Simulation summary

According to GGA-PBE, Ruddlesden–Popper LiLaTiO<sub>4</sub>(100) surface (7.5 Å thick) has an ionisation energy of 5.2 eV.